Ta₂RuPdSn₂ intermetallic [I4̄2d, No. 122] by MACE-MPA-0 (machine-learned potential) → elastic stiffness coefficient c44 51.49 GPa, frequency of the highest optical mode at Γ in the computed cell 225.8 1/cm, isotropic Poisson ratio (VRH) 0.372, longitudinal acoustic velocity (polycrystalline average) 4.668 km/s, shear sound speed (polycrystalline) 2.107 km/s, Debye characteristic temperature from elastic data 261.0 K
CoPdNi₂ intermetallic [P3m1, No. 156] by EAM (force field) → elastic stiffness coefficient c44 45.23 GPa, isotropic Poisson ratio (VRH) 0.337, longitudinal acoustic velocity (polycrystalline average) 4.841 km/s, shear sound speed (polycrystalline) 2.399 km/s, Debye characteristic temperature from elastic data 348.6 K
magnesium rhodium aluminum boride (Mg₂Rh₅AlB₂) [P4/mbm, No. 127] by PET-OMAD-S (machine-learned potential) → elastic stiffness coefficient c44 91.72 GPa, isotropic Poisson ratio (VRH) 0.280
Ag₇Cu₃ intermetallic [P4/mmm, No. 123] by EAM (force field) → elastic stiffness coefficient c44 53.92 GPa, isotropic Poisson ratio (VRH) 0.375, longitudinal acoustic velocity (polycrystalline average) 3.892 km/s, shear sound speed (polycrystalline) 1.740 km/s, Debye characteristic temperature from elastic data 234.6 K
MnFe₆PtNi₂ intermetallic [P4mm, No. 99] by SevenNet-0 (machine-learned potential) → elastic stiffness coefficient c44 92.49 GPa, isotropic Poisson ratio (VRH) 0.332
ordered In₀.₂Ga₀.₈As [I4̄m2, No. 119] by SevenNet-l3i5 (machine-learned potential) → elastic stiffness coefficient c44 33.76 GPa, isotropic Poisson ratio (VRH) 0.289, Vickers hardness (empirical model) 4.230 GPa, longitudinal acoustic velocity (polycrystalline average) 4.296 km/s, shear sound speed (polycrystalline) 2.340 km/s, Debye characteristic temperature from elastic data 266.0 K
Sr4ZnIn3 [P4/mmm] by MACE-MPA-0 (machine-learned potential) → elastic stiffness coefficient c44 26.47 GPa, isotropic Poisson ratio (VRH) 0.208, longitudinal acoustic velocity (polycrystalline average) 3.377 km/s, shear sound speed (polycrystalline) 2.051 km/s, Debye characteristic temperature from elastic data 210.0 K
Al₂In₃N₄As [R3m, No. 160] by PET-MAD-S 1.6 (machine-learned potential) → elastic stiffness coefficient c44 41.53 GPa, isotropic Poisson ratio (VRH) 0.333, Vickers hardness (empirical model) 7.138 GPa, longitudinal acoustic velocity (polycrystalline average) 5.780 km/s, shear sound speed (polycrystalline) 2.893 km/s, Debye characteristic temperature from elastic data 387.0 K
FeRh2Pt [I-4m2] by SevenNet-0 (machine-learned potential) → elastic stiffness coefficient c44 91.15 GPa, isotropic Poisson ratio (VRH) 0.369, longitudinal acoustic velocity (polycrystalline average) 4.694 km/s, shear sound speed (polycrystalline) 2.136 km/s, Debye characteristic temperature from elastic data 297.5 K
TiIrCuAl [F-43m] by DFT (PBEsol) → elastic stiffness coefficient c44 108.3 GPa, isotropic Poisson ratio (VRH) 0.366
Ag3Cu2 [I4/mmm] by MEAM (force field) → elastic stiffness coefficient c44 65.90 GPa, isotropic Poisson ratio (VRH) 0.340, longitudinal acoustic velocity (polycrystalline average) 4.243 km/s, shear sound speed (polycrystalline) 2.089 km/s, Debye characteristic temperature from elastic data 284.6 K
Ca₃Mg₄ intermetallic [P6₃/m, No. 176] by MEAM (force field) → elastic stiffness coefficient c44 6.02 GPa, isotropic Poisson ratio (VRH) 0.407
Pt3CuAl6 [P3m1] by PET-OMAD-S (machine-learned potential) → elastic stiffness coefficient c44 67.59 GPa, isotropic Poisson ratio (VRH) 0.279, longitudinal acoustic velocity (polycrystalline average) 5.152 km/s, shear sound speed (polycrystalline) 2.851 km/s, Debye characteristic temperature from elastic data 378.5 K
cesium indium bromide (Cs₂InBr₅) [P4/mmm, No. 123] by vdW-DF3-opt2 → elastic stiffness coefficient c44 4.98 GPa, isotropic Poisson ratio (VRH) 0.301, longitudinal acoustic velocity (polycrystalline average) 2.285 km/s, shear sound speed (polycrystalline) 1.220 km/s, Debye characteristic temperature from elastic data 119.0 K
NbW2Mo4 [I4mm] by PET-OMAD-S (machine-learned potential) → elastic stiffness coefficient c44 81.84 GPa, isotropic Poisson ratio (VRH) 0.334, longitudinal acoustic velocity (polycrystalline average) 5.447 km/s, shear sound speed (polycrystalline) 2.720 km/s, Debye characteristic temperature from elastic data 362.7 K
RuPdP [F-43m] by DFT (PBEsol) → elastic stiffness coefficient c44 60.41 GPa, isotropic Poisson ratio (VRH) 0.325, longitudinal acoustic velocity (polycrystalline average) 6.207 km/s, shear sound speed (polycrystalline) 3.159 km/s, Debye characteristic temperature from elastic data 436.3 K
NiCu₅Al₄ intermetallic [P3m1, No. 156] by PET-OMat-S (machine-learned potential) → elastic stiffness coefficient c44 17.22 GPa, isotropic Poisson ratio (VRH) 0.376
Ti₃WRu₄ intermetallic [R3̄m, No. 166] by SevenNet-0 (machine-learned potential) → elastic stiffness coefficient c44 44.31 GPa, isotropic Poisson ratio (VRH) 0.403, longitudinal acoustic velocity (polycrystalline average) 5.352 km/s, shear sound speed (polycrystalline) 2.160 km/s, Debye characteristic temperature from elastic data 296.7 K
Cr2HfVN4 [R3m] by PET-OMat-S (machine-learned potential) → elastic stiffness coefficient c44 87.24 GPa, isotropic Poisson ratio (VRH) 0.294, longitudinal acoustic velocity (polycrystalline average) 6.263 km/s, shear sound speed (polycrystalline) 3.383 km/s, Debye characteristic temperature from elastic data 529.0 K
Ta4CoAl [P4/mcc] by EAM (force field) → elastic stiffness coefficient c44 54.58 GPa, isotropic Poisson ratio (VRH) 0.360, longitudinal acoustic velocity (polycrystalline average) 4.008 km/s, shear sound speed (polycrystalline) 1.872 km/s, Debye characteristic temperature from elastic data 245.3 K
RuCuAl3 [I4mm] by MACE-MPA-0 (machine-learned potential) → elastic stiffness coefficient c44 89.26 GPa, isotropic Poisson ratio (VRH) 0.292, longitudinal acoustic velocity (polycrystalline average) 6.506 km/s, shear sound speed (polycrystalline) 3.527 km/s, Debye characteristic temperature from elastic data 491.0 K
Ti7Fe6 [R-3m] by EAM (force field) → elastic stiffness coefficient c44 43.65 GPa, frequency of the highest optical mode at Γ in the computed cell 388.0 1/cm, isotropic Poisson ratio (VRH) 0.322, longitudinal acoustic velocity (polycrystalline average) 6.200 km/s, shear sound speed (polycrystalline) 3.179 km/s, Debye characteristic temperature from elastic data 435.8 K
ordered HgSe₀.₂Te₀.₈ [I4̄, No. 82] by Stillinger-Weber (force field) → elastic stiffness coefficient c44 18.39 GPa, isotropic Poisson ratio (VRH) 0.346, longitudinal acoustic velocity (polycrystalline average) 2.809 km/s, shear sound speed (polycrystalline) 1.363 km/s, Debye characteristic temperature from elastic data 142.9 K
V₄MoPt₅ intermetallic [P4/mmm, No. 123] by MACE-MPA-0 (machine-learned potential) → elastic stiffness coefficient c44 151.8 GPa, isotropic Poisson ratio (VRH) 0.283, longitudinal acoustic velocity (polycrystalline average) 5.349 km/s, shear sound speed (polycrystalline) 2.942 km/s, Debye characteristic temperature from elastic data 400.3 K
ScHfSn intermetallic [P4/nmm, No. 129] by PET-OMat-S (machine-learned potential) → elastic stiffness coefficient c44 35.42 GPa, isotropic Poisson ratio (VRH) 0.312, longitudinal acoustic velocity (polycrystalline average) 3.877 km/s, shear sound speed (polycrystalline) 2.026 km/s, Debye characteristic temperature from elastic data 235.8 K
barium palladium gold silicide (Ba₂PdAu₆Si) [R3̄m, No. 166] by SevenNet-l3i5 (machine-learned potential) → elastic stiffness coefficient c44 21.61 GPa, isotropic Poisson ratio (VRH) 0.398, longitudinal acoustic velocity (polycrystalline average) 2.881 km/s, shear sound speed (polycrystalline) 1.187 km/s, Debye characteristic temperature from elastic data 137.0 K
AlTlAgCuS₄ [I4̄, No. 82] by DFT-LDA → elastic stiffness coefficient c44 31.73 GPa, frequency of the highest optical mode at Γ in the computed cell 432.0 1/cm, isotropic Poisson ratio (VRH) 0.362, longitudinal acoustic velocity (polycrystalline average) 4.500 km/s, shear sound speed (polycrystalline) 2.095 km/s, Debye characteristic temperature from elastic data 254.9 K
Pd₂Zn₅ intermetallic [P4/mbm, No. 127] by MACE-MPA-0 (machine-learned potential) → elastic stiffness coefficient c44 27.89 GPa, isotropic Poisson ratio (VRH) 0.328, longitudinal acoustic velocity (polycrystalline average) 4.301 km/s, shear sound speed (polycrystalline) 2.176 km/s, Debye characteristic temperature from elastic data 291.4 K
GaB₅P₆ [P3m1, No. 156] by MACE-MPA-0 (machine-learned potential) → elastic stiffness coefficient c44 63.85 GPa, isotropic Poisson ratio (VRH) 0.263, Vickers hardness (empirical model) 11.26 GPa
magnesium gallium selenide (MgGa₂Se₄) [P4̄2m, No. 111] by hybrid DFT (HSE06) → elastic stiffness coefficient c44 24.81 GPa, isotropic Poisson ratio (VRH) 0.266, longitudinal acoustic velocity (polycrystalline average) 3.949 km/s, shear sound speed (polycrystalline) 2.229 km/s, Debye characteristic temperature from elastic data 251.0 K
hafnium titanium molybdenum nitride (HfTi₂MoN₄) [P3̄m1, No. 164] by PET-OMAD-S (machine-learned potential) → elastic stiffness coefficient c44 169.7 GPa, isotropic Poisson ratio (VRH) 0.255, longitudinal acoustic velocity (polycrystalline average) 7.482 km/s, shear sound speed (polycrystalline) 4.291 km/s, Debye characteristic temperature from elastic data 655.6 K
ThOI₂ [R3m, No. 160] by MACE-MPA-0+D3(BJ) (machine-learned potential) → elastic stiffness coefficient c44 14.76 GPa, isotropic Poisson ratio (VRH) 0.296